[r²SCAN] Ba2InRhO6 (Fm-3m): theoretical band gap = 0.0 eV
[HSE] Hf₃Ba₂Se₈ (C2/m): theoretical band gap = 2.1 eV
[HSE] Cu₂BaO₃ (Cmmm): theoretical band gap = 2.9 eV
[HSE] Bi₂ZnCaBa (Cmc2₁): theoretical band gap = 0.4 eV
[GW (G₀W₀@r²SCAN)] inverse trirutile Cr2WO6 (P42/mnm): theoretical band gap = 2.0 eV
[HSE] LiZnAsO₄·H₂O (Pna2₁): theoretical band gap = 5.4 eV
[HSE] SnRh₈Sb₂ (Immm): theoretical band gap = 0.0 eV
[HSE] HgTlBrF₂ (P2₁/m): theoretical band gap = 2.6 eV
[r²SCAN] RhCaAsO₆ (P3̄1c): theoretical band gap = 0.0 eV
[HSE] TlOF (Pnma): theoretical band gap = 1.6 eV
[HSE] ZrBaSiO₅ (C2/c): theoretical band gap = 5.7 eV
[HSE] AcPr₂K₃O₆ (C2/m) (remark: 4f levels left out): theoretical band gap = 5.0 eV
[r²SCAN] NiTa₄P (P4/mcc): theoretical band gap = 0.0 eV
[HSE] rhombohedral PbNb2O6 (R3m): theoretical band gap = 4.0 eV
[HSE] VInRbBr₆ (P3̄1c): theoretical band gap = 2.6 eV
[HSE] BaAlIrO6 (P312): theoretical band gap = 1.3 eV